Compound & Space group & System & Method & Remark & Result & observed \\
\hline
hexagonal La2O3 & No. 164 & - & DFT-HSE06 & - & calculated lowest direct bandgap 5.447 eV & La2O3 (C-form, Ia-3): optical gap = 5.6 eV (film, onset of strong absorption, UV absorption edge) \\
copper aluminum germanide Cu6AlGe & No. 187 & - & DFT-HSE06 & - & formation energy per atom -0.10 eV atom⁻¹ & - \\
NbTa4CN4 & No. 156 & - & MACE-MPA-0 (machine-learned potential) & - & cell volume per atom 11.0 Å³/atom & - \\
SrCuPtGa2 intermetallic & No. 119 & - & DFT-r2SCAN & doubtful: two programs disagree under PBEsol & a-axis length 4.367 Å & - \\
ordered CdSe0.5Te0.5 & No. 156 & - & DFT (LDA) & - & formation energy per atom -0.43 eV atom⁻¹ & - \\
ordered Hf0.25Zr0.75VGe & No. 107 & - & PET-OMat-S (machine-learned potential) & - & formation energy per atom -0.66 eV atom⁻¹ & - \\
2H-WTe2 & - & uniaxial [0001] strain of +0.8% & DFT (LDA) & - & lowest ω_opt(Γ) (< 0 if imaginary) 24.36 cm-1 & - \\
Hf3AgAu2Zn6 intermetallic & No. 71 & - & WC & doubtful: it includes the strain energy of another functional's geometry & alloy formation enthalpy from the Fm-3m parent compounds HfAgZn2 and HfAuZn2 -1.065 meV/atom & - \\
CaSrNCl & No. 160 & - & DFT-PBEsol & - & a-axis length 3.726 Å; length of lattice vector c 20.30 Å; ρ 3.617 g cm⁻³; ⟨dNN⟩ 2.603 Å; mean bond length at the Ca site for 3-fold coordination 2.462 Å & - \\
AlIn3N2PAs & P1 & -1% uniaxial strain along [001] & DFT-HSE06 & - & maximum distance from In to its first-shell neighbors 2.212 Å; ⟨ε⊥⟩ 0.283 % & - \\
AgSn2 intermetallic & No. 225 & (111)-plane biaxial strain: -1.6% & DFT-HSE06 & without LO-TO splitting & highest optical phonon frequency at Γ 124 cm-1 & - \\
CuRh3Al4 & Pmmm & - & TPSS & - & formation energy per atom -0.86 eV atom⁻¹ & - \\
GeS2O8 & No. 12 & - & r²SCAN+D3(BJ) & - & length of lattice vector c 4.445 Å; ρ 3.184 g cm⁻³; ⟨dNN⟩ 1.517 Å; interaxial angle β in the conventional cell 97.57 °; mean bond length at the S site for 4-fold coordination 1.497 Å & GeS2O8 (phase not stated): density = 3.92 g/cm³ \\
Ba4PoTe3 & Pm-3m & +2.4% biaxial strain in the (001) plane & DFT-r2SCAN & - & low-frequency dielectric constant 13.0 & - \\
strontium scandium ruthenium germanide SrScRu2Ge2 & No. 99 & - & PET-OMAD-S (machine-learned potential) & - & lowest ω_opt(Γ) (< 0 if imaginary) 104.9 cm-1 & - \\
LaAuSn intermetallic & No. 186 & (0001)-plane biaxial strain: -2% & DFT-HSE06 & - & energy difference ΔE with respect to the unstrained lattice 10.17 meV/atom; average in-plane stress (tensile positive) -3.057 GPa & - \\